Calculated properties

LAK on r2SCAN geometries predicts that an H atom (neighbours Ga at 1.56 Å (which has 3 O); nearest O at 2.70 and 2.84 Å) at an O vacancy holding one H (charge 0; as H on metal; the missing O was bonded to 2 In and 1 Ga; nearest metals Ga at 1.7 Å, In at 2.7 Å, Zn at 3.3 Å, Ga at 3.3 Å and In at 3.4 Å) in amorphous InGaZnO4 of low density (4.75 g/cm³) (remark: a learned potential made the glass) has a s contribution to the local spin moment in the PAW sphere of 0.001 electrons.